DFT results

AuBi [Fm-3m, No. 225], (110) surface, film 18.6 angstroms in thickness
functional: r2SCAN meta-GGA
mean nearest-neighbour distance: 2.894 Å
vertical distance between the film's topmost and bottommost nuclei: 16.51 Å
smallest interatomic separation: 2.817 Å

ZrRuCoGa [F-43m], (110) surface, 10.8 Å film
functional: r2SCAN meta-GGA
mean nearest-neighbour distance: 2.586 Å
vertical distance between the film's topmost and bottommost nuclei: 8.827 Å
smallest interatomic separation: 2.471 Å

Cr2Rh5, (001) film, about 10 Å thick ({11-23} on the underlying hexagonal axes), with Au for the outermost Rh
functional: DFT (PBEsol)
remark: doubtful
mean nearest-neighbour distance: 2.532 Å
z_max − z_min of the atomic positions: 9.802 Å
substituent–host nearest-neighbor distance in the film: 2.649 Å

V5Mo3 [P4/mmm, No. 123], (110) surface, film 10.7 angstroms in thickness
functional: r2SCAN meta-GGA
mean nearest-neighbour distance: 2.556 Å
vertical distance between the film's topmost and bottommost nuclei: 8.621 Å
smallest interatomic separation: 2.491 Å

AlB2N2P [I-4m2, No. 119], (100) surface, film 4.5 angstroms in thickness
functional: r2SCAN meta-GGA
mean nearest-neighbour distance: 1.678 Å
vertical distance between the film's topmost and bottommost nuclei: 3.560 Å
smallest interatomic separation: 1.505 Å

Ir5RhAl6 [Cmmm, No. 65], (010) surface, film 19.0 angstroms in thickness
functional: r2SCAN meta-GGA
mean nearest-neighbour distance: 2.543 Å
vertical distance between the film's topmost and bottommost nuclei: 17.18 Å
smallest interatomic separation: 2.476 Å

Ge2Bi2S5 [P-3m1, No. 164], isolated sheet, 2L
functional: r2SCAN+rVV10
mean nearest-neighbour distance: 2.711 Å
z_max − z_min of the atomic positions: 28.57 Å
avg. interlayer spacing: 15.72 Å

Mg3IrAu2 [P4/mmm, No. 123], (110) surface, film 8.8 angstroms in thickness
functional: r2SCAN meta-GGA
mean nearest-neighbour distance: 2.713 Å
vertical distance between the film's topmost and bottommost nuclei: 6.884 Å
smallest interatomic separation: 2.600 Å

MoNi2 [P6/mmm, No. 191], (10-10) surface, film 10.5 angstroms in thickness
functional: r2SCAN meta-GGA
mean nearest-neighbour distance: 2.385 Å
vertical distance between the film's topmost and bottommost nuclei: 9.355 Å
smallest interatomic separation: 2.314 Å

Ti5Si [Cmmm, No. 65], (100) surface, film 7.8 angstroms in thickness
functional: r2SCAN meta-GGA
mean nearest-neighbour distance: 2.665 Å
vertical distance between the film's topmost and bottommost nuclei: 5.843 Å
smallest interatomic separation: 2.611 Å

ZrNiGe [Pnma, No. 62], (100) surface, film 13.0 angstroms in thickness
functional: r2SCAN meta-GGA
mean nearest-neighbour distance: 2.481 Å
vertical distance between the film's topmost and bottommost nuclei: 12.66 Å
smallest interatomic separation: 2.300 Å

CdHg2Te3 [F222, No. 22], (110) surface, film 6.0 angstroms in thickness
functional: DFT (PBEsol)
mean nearest-neighbour distance: 2.697 Å
vertical distance between the film's topmost and bottommost nuclei: 6.338 Å
smallest interatomic separation: 2.661 Å

VSnS2Se2 [Pm, No. 6], isolated sheet, 2L
functional: r2SCAN+D3(BJ)
mean nearest-neighbour distance: 2.466 Å
z_max − z_min of the atomic positions: 8.942 Å
avg. interlayer spacing: 5.922 Å

W2Pt4Ni3, (100)-oriented film, slab thickness of about 8 Å, indexed in the ordered cell, Ni atoms nearest the surface replaced with Co
functional: DFT (PBEsol)
mean nearest-neighbour distance: 2.522 Å
z_max − z_min of the atomic positions: 6.624 Å
substituent–host nearest-neighbor distance in the film: 2.474 Å

Ca2CuF8 [C2/m], (100) surface, 8.9 Å film
functional: r2SCAN meta-GGA
mean nearest-neighbour distance: 1.964 Å
vertical distance between the film's topmost and bottommost nuclei: 6.861 Å
smallest interatomic separation: 1.742 Å

Ti3Au4Al [I4/mmm], (100) surface, 4.4 Å film
functional: DFT (PBEsol)
mean nearest-neighbour distance: 2.657 Å
vertical distance between the film's topmost and bottommost nuclei: 2.322 Å
smallest interatomic separation: 2.603 Å